PtCo3Al [Imm2] was studied in optPBE-vdW, where its net spin moment equals 0.9 Bohr magnetons per atom.
VSn$_2$O$_6$ [P4$_2$/mnm, tetragonal] (at the lattice parameters of MoSn$_2$O$_6$) was studied in HSE06, where its net spin moment equals 0.1 Bohr magnetons per atom.
Within LDA (VWN), Co$_2$Pt$_4$AuCu [P4mm, tetragonal] is found to have a net spin moment of 0.6 Bohr magnetons per atom.
MnAl [Pm$\bar{3}$m, cubic] (-0.5% (110) biaxial strain) was studied in r2SCAN-L, where its net spin moment equals 1.0 Bohr magnetons per atom.
Within r²SCAN, Cs$_2$KVCl$_6$ [Fm$\bar{3}$m, cubic] is found to have a net spin moment of 0.2 Bohr magnetons per atom.
Within AM05, FeMnSe$_3$ [P2$_1$/m, monoclinic] is found to have a net spin moment of 0.8 Bohr magnetons per atom.
Within PBEsol, Zn$_2$Ni$_{12}$CuAg [Cmmm, orthorhombic] (-2.25% (001) biaxial strain) is found to have a net spin moment of 0.3 Bohr magnetons per atom.
Within PBEsol, Cd3MnS3Se [Amm2] (+2% biaxial strain in the (001) plane, other dimensions held) is found to have a net spin moment of 0.6 Bohr magnetons per atom.